Simulation summary

1. LiGeBO4 (I-4): r2SCAN ΔEf -2.26 eV per atom
2. BaZn(BO3)F (P-6): HSE06 computed direct gap Eg^dir 6.10 eV
3. Ti6Ge5 (Ibam): LDA ρ 6.52 g/cm^3, E_hull (compound itself excluded from the hull) 12 meV per atom, density of states at the Fermi energy 0.89 per eV per atom
4. Re2Ir3Al (Cmmm): r2SCAN net magnetization 0.00 μ_B/atom
5. Zr4AlC3 (P63/mmc): r2SCAN ρ 5.81 g/cm^3, E_hull (compound itself excluded from the hull) 16 meV per atom, crystal binding energy relative to isolated atoms 7.04 eV per atom, density of states at the Fermi energy 0.18 per eV per atom
6. Sr3Cr2O7 (I4/mmm): r2SCAN+U max. atomic moment 1.64 μ_B, magnetisation μ0M 0.00 T, energy change from FM to the most stable non-FM ordering -45 meV per magnetic atom
7. V3O6(AsO4) (P-4m2): r2SCAN+U computed bandgap energy 1.96 eV
8. LiSiBO4 (I-4): derived from diffusion Monte Carlo on cohesion (with LDA's fixed nodes) and from the RPA on formation and cohesion (on r2SCAN's orbitals) cohesive-energy deficit in the random-phase approximation (RPA) 0.30 eV per atom